DFT results

- rhombohedral KLiNb2O6 (R3): r2SCAN+rVV10 calculated band gap 3.12 eV
- orthorhombic Ru3Co (Imm2), -3% [010] uniaxial strain: PBEsol atomic volume 12.4 Å³/atom
- tetragonal IrMn (P4/mmm), -1.2% (001) biaxial strain: PBEsol electronic DOS in a window of about ±0.4 eV centered on the Fermi energy 0.991 states/eV per atom, maximum local spin moment 1.937 μ_B, energy relative to the unstrained structure 5.368 meV/atom, average of the two in-plane principal stresses (tension taken as positive) -5.340 GPa
- trigonal AlBN2 (P3m1): PET-OMAD-S (machine-learned potential) E_f -1.06 eV atom⁻¹
- cubic La2TiVO6 (Fm-3m): MACE-MPA-0 (machine-learned potential) bulk elastic modulus 187 GPa
- orthorhombic FeCo2NiB4 (Amm2): r²SCAN electronic DOS in a window of about ±0.2 eV centered on the Fermi energy 0.374 states/eV per atom, spin polarization around the Fermi energy 6.36 %, maximum local spin moment 1.189 μ_B
- orthorhombic SrYIr4C4 (F222), pressurized to 6 GPa: PBEsol lattice parameter a 6.389 Å, b lattice parameter 9.237 Å, c 9.284 Å, mass density 12.04 g/cm³, mean nearest-neighbour (NN) spacing 2.147 Å, shortest Ir–neighbor distance in the first coordination shell 1.960 Å
- cubic ordered Hf0.75Ti0.25N (Pm-3m): PBEsol lattice parameter a 4.436 Å, mass density 12.16 g/cm³, mean nearest-neighbour (NN) spacing 2.218 Å, shortest Hf–neighbor distance in the first coordination shell 2.218 Å, largest Hf–ligand distance in the first coordination shell 2.218 Å